First-principles data

According to DFT (r2SCAN), O segregated to the coincidence interface between Cu(111) and Mo(110) (1 solute per 1.11 nm², 10:8 surface unit cell match, twist angle 5.3°, Mo strain 0.3% and -1.7%) (remark: not checked against measurements; an idealized interface, with no sites tried inside the Mo; the conductor would break within itself first) has a free-surface segregation energy from an interstitial site in bulk Cu (negative if bound) (solute on the Mo fracture surface) of -4.32 eV.